DFT results

Ba$_{3}$SiO$_{5}$ (I4/mcm, #140)
functional: GGA-PBEsol
formation energy: -2.98 eV atom⁻¹

KLi$_{2}$SbSe$_{4}$ (I$\bar{4}$2m, #121)
functional: PET-OMat-S (machine-learned potential)
formation energy: -0.82 eV atom⁻¹

BaSiTe3 (P-1)
functional: MACE-MPA-0 (machine-learned potential)
formation energy: -0.76 eV atom⁻¹

W-Rh-Ni compound W$_{2}$RhNi (Pmm2, #25)
functional: optB86b-vdW
formation energy: -0.06 eV atom⁻¹

cesium strontium cadmium sulfide (Cs$_{2}$SrCd$_{2}$S$_{4}$) (C2/m, #12)
functional: revTPSS
remark: doubtful: it includes the strain energy of another functional's geometry
formation energy: -1.22 eV atom⁻¹

rubidium lithium oxide (RbLiO) (F$\bar{4}$3m, #216)
functional: RPA@r2SCAN
formation energy: -1.05 eV atom⁻¹

SnIn$_{2}$S$_{2}$Te$_{2}$ (R3m, #160)
functional: r2SCAN+rVV10
formation energy: -0.49 eV atom⁻¹

HgCdSTe (P3m1, #156)
functional: PET-OMAD-S (machine-learned potential)
formation energy: -0.31 eV atom⁻¹

Ag2AcScSe4 (P2/m)
functional: r²SCAN
formation energy: -1.29 eV atom⁻¹

NbRh7 (Fm-3m)
functional: OFR2
formation energy: -0.25 eV atom⁻¹

Ba-Sr-Zn compound BaSrZn (P4/mmm, #123)
functional: LDA
formation energy: -0.11 eV atom⁻¹

B$_{5}$N$_{3}$Sb$_{2}$ (Imm2, #44)
functional: PET-MAD-S 1.6 (machine-learned potential)
formation energy: 0.00 eV atom⁻¹